Computed values

RuRhAgCu (space group F-43m), on the lattice of RuRhAgAl / PBEsol / mean distance to the closest neighbouring atom: 2.644 Å / mean bond length between the Cu site and its 8 nearest neighbours: 2.644 Å
PbFCl-type PbFI / PBEsol / incompressibility: 20 GPa